First-principles data

[HSE] BaMgRu₂O₈ (barium magnesium ruthenium oxide) (I4̄) (remark: doubtful: it includes the strain energy of another functional's geometry): ΔE_mix vs. I41/a BaRuO₄ and I41/a MgRuO₄ = 116.2 meV atom⁻¹